Simulation summary

Calculations on the point defect $\mathrm{Nb_{Ta}}$ in TaVO$_{5}$ in Pnma (1 in 4) with DFT (PBEsol) yield a substitution energy of 0.69 eV.
Calculations on SrMg$_{5}$P$_{4}$ in P-3m1 with r2SCAN meta-GGA yield a mean electron mass of 0.47 m_e.